First-principles data

| formula | case | method | remark | result |
|---|---|---|---|---|
| amorphous SiO2 with 4.1 OH per nm² | reaction O-H* + WF6 → O-WF5* + HF at a full inhibitor layer of bis(dimethylamino)dimethylsilane (bound by SiMe2(NMe2)2 + H* → SiC4H12N* + C2H7N; 2.1 per nm²), 1.45 nm² cell, gas at 10 Pa | transition-state theory on rev-vdW-DF2//r2SCAN+rVV10 | not checked against measurements; one patch of a glass that a learned potential made; the slab has a lower form; with estimated vibrations | log10(net TOF / s⁻¹) at 250 °C, without competing reactions -11.3; log10(net TOF / s⁻¹) at 400 °C, without competing reactions -9.1; log10(net TOF / s⁻¹) at 550 °C, without competing reactions -7.6 |
| a-HfO2 with a surface OH coverage of 6.7 per nm² | reaction HfCp(NMe2)3 → HfCp(NMe2)3* (between the inhibitors; HfCp(NMe2)3 = (cyclopentadienyl)tris(dimethylamido)hafnium) at a full inhibitor layer of 1,3-dimethylimidazol-2-ylidene (bound by IMe + H* → C5H9N2*; 0.8 per nm²), 1.19 nm² supercell, gas pressure 10 Pa | transition-state theory on rev-vdW-DF2//r2SCAN+rVV10 | not checked against measurements; from a constrained structure, not a true saddle; one patch of a glass that a learned potential made; the product can fall back, so it assumes a further step that takes 1 s; the top may be a constrained point on the way into the layer; with estimated vibrations | log10(net TOF / s⁻¹) at 150 °C, without competing reactions -2.8; log10(net TOF / s⁻¹) at 250 °C, without competing reactions -6.1; log10(net TOF / s⁻¹) at 350 °C, without competing reactions -8.4 |
| bare Ru(0001) | reaction HfCp2Me2 → Hf(C5H5)Me2* + C5H5* (HfCp2Me2 = bis(cyclopentadienyl)dimethylhafnium), 1.01 nm² cell, gas at 10 Pa | transition-state theory on r2SCAN+rVV10 | this method missed its lab check on sticking probabilities; a higher saddle may lie on the way; crowded by its periodic images | log10(net TOF / s⁻¹) at 150 °C, without competing reactions 4.1; log10(net TOF / s⁻¹) at 250 °C, without competing reactions 4.1; log10(net TOF / s⁻¹) at 350 °C, without competing reactions 4.1; log10(net TOF / s⁻¹) at 450 °C, without competing reactions 4.0 |
| H-passivated Si(100)-2×1 with each dimer atom bonded to one H | reaction TiI4 → TiI3* + I* (opening one of the surface's Si-Si bonds), 1.18 nm² supercell, gas pressure 10 Pa | transition-state theory on optB88-vdW//r2SCAN+rVV10 | r2SCAN+rVV10 missed its lab check on sticking probabilities; the product can fall back, so it assumes a further step that takes 1 s; with estimated vibrations | log10(net TOF / s⁻¹) at 150 °C, without competing reactions -19.1; log10(net TOF / s⁻¹) at 250 °C, without competing reactions -18.2; log10(net TOF / s⁻¹) at 350 °C, without competing reactions -17.6; log10(net TOF / s⁻¹) at 450 °C, without competing reactions -17.1 |
| a-InGaZnO4 with a surface OH coverage of 6.9 per nm² | reaction O-H* + Hf(NMe2)4 → O-Hf(NMe2)3* + HNMe2 (Hf(NMe2)4 = tetrakis(dimethylamido)hafnium) at a full inhibitor layer of aniline (bound by aniline + OH* → C6H6N* + H2O; 4.3 per nm²), less one molecule per cell,, 1.16 nm² supercell, gas pressure 10 Pa | transition-state theory on rev-vdW-DF2//r2SCAN+rVV10 | not checked against measurements; one patch of a glass that a learned potential made; the slab has a lower form; with estimated vibrations | log10(net TOF / s⁻¹) at 150 °C, without competing reactions -9.4; log10(net TOF / s⁻¹) at 250 °C, without competing reactions -8.8; log10(net TOF / s⁻¹) at 350 °C, without competing reactions -8.4 |
| amorphous TiO2 with 4.1 OH per nm² | reaction O-H* + Ru(EtCp)2 → O-Ru(EtCp)* + EtCpH (Ru(EtCp)2 = bis(ethylcyclopentadienyl)ruthenium) at a full inhibitor layer of bis(dimethylamino)dimethylsilane (bound by SiMe2(NMe2)2 + H* → SiC4H12N* + C2H7N; 2.0 per nm²), less one molecule per cell,, 1.46 nm² cell, gas at 10 Pa | transition-state theory on r2SCAN+rVV10 | not checked against measurements; from a constrained structure, not a true saddle; one patch of a glass that a learned potential made; with estimated vibrations | log10(net TOF / s⁻¹) at 150 °C, without competing reactions -13.8; log10(net TOF / s⁻¹) at 250 °C, without competing reactions -10.5; log10(net TOF / s⁻¹) at 350 °C, without competing reactions -8.3 |
| a-Al2O3 with a surface OH coverage of 7.2 per nm² | reaction [C5H7O2]* + Mo(CO)6 → [C5H7O2]Mo(CO)5* + CO at a full inhibitor layer of acetylacetone (enol) (bound by Hacac + OH* → C5H7O2* + H2O; 3.6 per nm²), less one molecule per cell,, 1.11 nm² supercell, gas pressure 10 Pa | transition-state theory on rev-vdW-DF2//r2SCAN+rVV10 | not checked against measurements; one patch of a glass that a learned potential made; the slab has a lower form; with estimated vibrations | log10(net TOF / s⁻¹) at 150 °C, without competing reactions -10.3; log10(net TOF / s⁻¹) at 250 °C, without competing reactions -8.2; log10(net TOF / s⁻¹) at 350 °C, without competing reactions -6.8 |
| clean (110) surface of tungsten | reaction [C6H13S]* + Mo(CO)6 → [C6H13S]Mo(CO)5* + CO at a full inhibitor layer of hexanethiol (bound by HexSH → C6H13S* + ½ H2; 6.1 per nm²), less one molecule per cell,, 1.48 nm² supercell, gas pressure 10 Pa | transition-state theory on rev-vdW-DF2//r2SCAN+rVV10 | not checked against measurements; a lower path may exist; from a constrained structure, not a true saddle; other bonds change too; the reference layer relaxed to a lower form; the top may be a constrained point on the way into the layer; with estimated vibrations | log10(net TOF / s⁻¹) at 150 °C, without competing reactions -38.9; log10(net TOF / s⁻¹) at 250 °C, without competing reactions -31.6; log10(net TOF / s⁻¹) at 350 °C, without competing reactions -26.6 |
| clean (110) surface of molybdenum | reaction MoO2Cl2 → MoO2Cl2* (between the inhibitors) at a full inhibitor layer of butylamine (bound by BuNH2 → C4H10N* + ½ H2; 5.9 per nm²), 1.54 nm² supercell, gas pressure 10 Pa | transition-state theory on r2SCAN+rVV10 | not checked against measurements; from a constrained structure, not a true saddle; the adsorbed precursor is ionized, so this holds only at about one per cell; the inhibitors move aside, over an unknown barrier; the top may be a constrained point on the way into the layer; with estimated vibrations | log10(net TOF / s⁻¹) at 250 °C, without competing reactions -13.9; log10(net TOF / s⁻¹) at 400 °C, without competing reactions -10.9; log10(net TOF / s⁻¹) at 550 °C, without competing reactions -8.9 |
| a-Si3N4 with 4.3 NH2/nm² and 4.3 NH/nm² | reaction NH2* + phenol → OPh* + NH3, 1.16 nm² supercell, gas pressure 10 Pa | transition-state theory on rev-vdW-DF2//r2SCAN+rVV10 | this method missed its lab check on sticking probabilities; its edge-sharing tetrahedra may be unusually reactive; one patch of a glass that a learned potential made; the slab has a lower form; with estimated vibrations | log10(net TOF / s⁻¹) at 150 °C, without competing reactions -3.5; log10(net TOF / s⁻¹) at 250 °C, without competing reactions -3.1; log10(net TOF / s⁻¹) at 350 °C, without competing reactions -2.8; log10(net TOF / s⁻¹) at 450 °C, without competing reactions -2.5 |
| bare Co(0001) | reaction Hf(NMe2)4 → C8H23HfN4* + H* (by C-H scission; Hf(NMe2)4 = tetrakis(dimethylamido)hafnium) at a full inhibitor layer of aniline (bound by aniline → C6H6N* + ½ H2; 2.0 per nm²), 1.47 nm² cell, gas at 10 Pa | transition-state theory on optB88-vdW//r2SCAN+rVV10 | not checked against measurements; an unconfirmed saddle; assumes that the H is carried off; the inhibitors move aside, over an unknown barrier; with estimated vibrations | log10(net TOF / s⁻¹) at 150 °C, without competing reactions 1.1; log10(net TOF / s⁻¹) at 250 °C, without competing reactions -0.1; log10(net TOF / s⁻¹) at 350 °C, without competing reactions -1.0 |
| bare Cu(111) | reaction CoCp2 → Co(C5H5)* + C5H5* (CoCp2 = bis(cyclopentadienyl)cobalt) at a full inhibitor layer of butanethiol (bound by BuSH → C4H9S* + ½ H2; 6.1 per nm²), 1.48 nm² cell, gas at 10 Pa | transition-state theory on optB88-vdW//r2SCAN+rVV10 | not checked against measurements; a surface atom is drawn up, over an unknown barrier; from a constrained structure, not a true saddle; the final products' energy is unknown; with estimated vibrations | log10(net TOF / s⁻¹) at 150 °C, without competing reactions -30.6; log10(net TOF / s⁻¹) at 250 °C, without competing reactions -24.7; log10(net TOF / s⁻¹) at 350 °C, without competing reactions -20.7 |